Simulation summary

Task: estimate the optB88-vdW//rev-vdW-DF2 result for the reaction O2* → 2 O* on Ru(10-15) precovered with 2.2 tmm per nm² (1.35 nm² cell, tmm: trimethylenemethane) (remark: the same calculation in rev-vdW-DF2 missed its lab check on clean surfaces' barriers; the layer rearranges into a lower form than its reference; counts from the reactant's rearranged layer; the search may have missed a lower arrangement of the layer; no saddle was found on the path).
Answer: E_max(proposed path) − E(separately adsorbed products) 3.54 eV

Task: estimate the harmonic transition-state theory on r²SCAN+rVV10//rev-vdW-DF2 result for the reaction CHCCHCC* → CCCHCC* + H* on Al/Co-terminated CoAl(110) precovered with 4.4 O per nm² (0.91 nm² cell) (remark: the same calculation in rev-vdW-DF2 missed its lab check on clean surfaces' barriers; the energy of spin polarization is rev-vdW-DF2's; the layer rearranges into a lower form than its reference; counts from the reactant's rearranged layer; the slab's lower magnetic state isn't used).
Answer: log10(kf/s⁻¹) at 200 °C 7.8, log10(kf/s⁻¹) at 300 °C 8.8 and log10(kf/s⁻¹) at 400 °C 9.5

Task: estimate the HSE06 at r²SCAN's lattice result for a magnesium-for-silicon substitution (Mg_Si) in 4H-SiC (4H polytype, charge -1, nearly C3v symmetry, local vibrational mode: the highest of 4, mostly of atoms other than the defect's Mg, in a phonon gap) (remark: its lab check passed, but had no case like this).
Answer: vibrational wavenumber in the harmonic approximation using a cell with 96 sites and a single k point 705 1/cm

Q: What does ωB97M-V//ωB97X-D3(BJ) give for the gas-phase ligand exchange ScCl3 + SiF4 → ScCl2F + SiClF3 (remark: not checked against measurements)?
A: The H(products) − H(reactants) at 298 K is 32.8 kJ/mol, the reaction Gibbs energy ΔrG at 100 °C and 1 bar is 24.3 kJ/mol, the reaction Gibbs energy ΔrG at 200 °C and 1 bar is 21.7 kJ/mol, the reaction Gibbs energy ΔrG at 300 °C and 1 bar is 19.0 kJ/mol and the reaction Gibbs energy ΔrG at 400 °C and 1 bar is 16.3 kJ/mol.

Q: What does PBEsol on HSE06 geometries give for C on O's site next to Zn on Al's site in alpha-Al2O3 [R-3c] (charge -1, spin 1, about C1 symmetry, nucleus: Zn with 4 O at 1.95 to 2.16 Å and 1 C at 2.14 Å, part of the defect, 2.14 Å from the atom with the most spin)?
A: The ⁶⁷Zn quadrupolar coupling constant CQ is 12.8 MHz and the site spin magnetisation (Voronoi-cell integration) is 0.101 electrons.

Q: What does DFT (r2SCAN) give for a Zn atom (bonded to 4 O; 2.42 Å from the defect) at interstitial H (charge -1; as a hydroxyl; nearest metals Zn at 2.3 Å, Zn at 2.4 Å, Zn at 2.5 Å, Zn at 2.5 Å and Zn at 2.5 Å) in amorphous In-Zn oxide (In:Zn = 1:3) (remark: not checked against measurements; a learned potential made the glass; it may ionize in a larger cell; metals trap two of the electrons, and in HSE06 such forms are almost never as stable as charge +1; without the cell's charged background, about 0.2 eV higher per unit of positive charge; with the core hole its sign may differ)?
A: The initial-state Zn 1s core-level shift (CLS) from the mean Zn binding energy in the defect-free film is 0.19 eV and the initial-state Zn 1s core-level shift (CLS) from the same atom's binding energy in the pristine structure is 0.34 eV.

Task: estimate the r²SCAN+rVV10 result for a surface N atom (bonded to H and Si, and to W of the adsorbate; accepting an H bond from N, donating an H bond to N; level with the adsorbate-free surface's top heavy atom) beside the adsorbed product of the step N-W(NtBu)2(NMe2)* + NH3 → N-W(NtBu)2(NH2)* + HNMe2 (earlier: W(NtBu)2(NMe2)2 binds at N-H and loses NMe2 as HNMe2) on β-Si3N4(0001) with 6.0 NH2 and 6.0 NH per nm² (coverage 0.67 per nm²) (remark: the product may have lower forms).
Answer: N-H bond distance 1.03 Å, N-Si bond distance 1.73 Å, r(N_surf–W_ads) 1.96 Å, accepted H-bond length (H···acceptor, N donor) 2.39 Å and H-bond distance between its own H and the accepting N atom 1.98 Å

Task: estimate the transition-state theory on PBEsol with r²SCAN+rVV10's prefactor result for Pb/Pt(100) (single adatom) (remark: the same calculation in r2SCAN+rVV10 missed its lab check on barriers; the prefactor is assumed, and may be tenfold off).
Answer: exchange rate per path with a surface atom at 25 °C 3.1e-06 s⁻¹, exchange rate per path with a surface atom at 100 °C 0.011 s⁻¹, exchange rate per path with a surface atom at 250 °C 130 s⁻¹ and exchange rate per path with a surface atom at 400 °C 22000 s⁻¹

Q: What does DFT (r2SCAN) give for a Ga atom (bonded to 5 O; 3.42 Å from the defect) at interstitial H (charge -1; as a hydroxyl; nearest metals Ga at 2.4 Å, Ga at 2.4 Å, Ga at 2.9 Å, Ga at 3.3 Å and Ga at 3.4 Å) in amorphous Ga2O3 (remark: not checked against measurements; a learned potential made the glass; metals trap two of the electrons; includes a lasting rearrangement of the glass; without the cell's charged background, about 0.2 eV higher per unit of positive charge; with the core hole its sign may differ)?
A: The initial-state Ga 1s core-level shift (CLS) from the mean Ga binding energy in the defect-free film is -0.07 eV and the initial-state Ga 1s core-level shift (CLS) from the same atom's binding energy in the pristine structure is -0.09 eV.

Task: estimate the LAK ΔSCF on r²SCAN geometries result for a Zn atom (neighbours O at 2.00, 2.01 and 2.06 Å; H at 1.64 Å; nearest metal Ga at 2.74 Å; 1.64 Å from the defect) at interstitial H (charge -1; as H on metal; nearest metals Zn at 1.6 Å, Ga at 1.8 Å, Ga at 2.4 Å, Ga at 2.8 Å and Ga at 2.9 Å) in amorphous oxide with a metal composition of In:Ga:Zn = 1:4:1 (remark: not checked against measurements; a learned potential made the glass; usually not the lowest form at this charge; includes a lasting rearrangement of the glass; without the cell's charged background, about 0.2 eV higher per unit of positive charge).
Answer: ΔEB(Zn 2p) with respect to the pristine-film Zn average 0.57 eV

Task: estimate the DFT (r2SCAN) result for Ce-doped Zn2SnO4 (P4122), 25% Ce_Sn, 3.1×10²¹ cm⁻³ (periodic neutral impurities, r2SCAN lattice of the undoped host, spin-orbit coupling neglected) (remark: the same calculation in HSE06 missed its lab check; other states lie between the host-like edges).
Answer: calculated change in Eg with doping (host-like valence edge to host-like conduction edge) 0.337 eV

Task: estimate the r²SCAN+rVV10 result for the reaction O-H* + Ti(OiPr)4 → O-Ti(OiPr)3* + iPrOH (first ligand exchange) on hydroxylated m-HfO2 ((-111)) with surface densities of 2.3 terminal OH, 2.3 bridging OH and 2.3 H2O per nm² (cell cross-section 1.31 nm² parallel to the surface) (remark: this method missed its lab check on barriers; a higher saddle may lie on the way).
Answer: Ea from the adsorbed state 0.72 eV, ETS − E(separated reactants) -1.65 eV and reverse reaction barrier relative to the adsorbed product state 0.24 eV